Task: estimate the r²SCAN result for WVB4 (P6_3mc).
Answer: theoretical density 8.85 g/cm^3, energy above the convex hull of competing phases 33 meV/atom, cohesive energy 6.77 eV atom⁻¹ and N(EF) 0.33 per eV per atom

Q: What does r²SCAN give for Hg3Te2Br2 (I2_13)?
A: The theoretical density is 7.33 g/cm^3, the energy above the convex hull of competing phases is -49 meV/atom and the cohesive energy is 1.66 eV atom⁻¹.
Measurements on it find a density of 7.59 g/cm³ (cubic, calculated from X-ray cell).

Task: estimate the GGA-PBE result for Ti5ZrSb2 (P-4m2).
Answer: theoretical density 6.42 g/cm^3, energy above the convex hull of competing phases 64 meV/atom, cohesive energy 5.11 eV atom⁻¹ and N(EF) 1.76 per eV per atom

Q: What does r2SCAN+rVV10 give for Ni2La2I (P6_3/mmc)?
A: The theoretical density is 6.76 g/cm^3, the energy above the convex hull of competing phases is 6 meV/atom, the cohesive energy is 4.71 eV atom⁻¹ and the N(EF) is 0.80 per eV per atom.

Q: What does r²SCAN give for IrK2ClF5 (Cmcm)?
A: The theoretical density is 4.03 g/cm^3, the energy above the convex hull of competing phases is 20 meV/atom and the cohesive energy is 3.85 eV atom⁻¹.

Task: estimate the r2SCAN+rVV10 result for Th4Si3Cl2 (P-3m1).
Answer: theoretical density 7.15 g/cm^3, cohesive energy 5.97 eV atom⁻¹ and N(EF) 0.547 per eV per atom

Task: estimate the GGA-PBEsol result for Ni3U2Si (P6_3/mmc).
Answer: theoretical density 13.28 g/cm^3 and N(EF) 1.78 per eV per atom

Q: What does r2SCAN+rVV10 give for TlC4F (P1)?
A: The theoretical density is 5.29 g/cm^3 and the cohesive energy is 6.26 eV atom⁻¹.

Q: What does r²SCAN give for Cu7Ag2O8 (Pmmm)?
A: The theoretical density is 6.74 g/cm^3, the energy above the convex hull of competing phases is 50 meV/atom and the cohesive energy is 3.89 eV atom⁻¹.

Q: What does r²SCAN give for PdNaCsH2 (Cmcm)?
A: The theoretical density is 4.19 g/cm^3, the energy above the convex hull of competing phases is 37 meV/atom and the cohesive energy is 2.38 eV atom⁻¹.

Q: What does r²SCAN give for Li4BN5 (Cmmm)?
A: The theoretical density is 1.46 g/cm^3, the energy above the convex hull of competing phases is 62 meV/atom and the cohesive energy is 4.24 eV atom⁻¹.

Task: estimate the r2SCAN+rVV10 result for monoclinic NbYO4.
Answer: theoretical density 5.58 g/cm^3, energy above the convex hull of competing phases -118 meV/atom and cohesive energy 7.27 eV atom⁻¹
When it is measured, the density is 5.57 g/cm³ (β-fergusonite, calculated from cell).

Task: estimate the r²SCAN result for CuAgCs2O2 (P2_1/c).
Answer: theoretical density 4.78 g/cm^3, energy above the convex hull of competing phases 14 meV/atom and cohesive energy 3.26 eV atom⁻¹

Q: What does r²SCAN give for SrMnO2 (P63mc)?
A: The theoretical density is 4.68 g/cm^3, the energy above the convex hull of competing phases is 166 meV/atom and the cohesive energy is 5.00 eV atom⁻¹.

Task: estimate the r²SCAN result for Ni5Lu (P6/mmm).
Answer: theoretical density 10.04 g/cm^3, energy above the convex hull of competing phases -18 meV/atom, cohesive energy 4.90 eV atom⁻¹ and N(EF) 0.72 per eV per atom

Q: What does r2SCAN+U give for SrFe2O4 (P21/m)?
A: The theoretical density is 5.18 g/cm^3.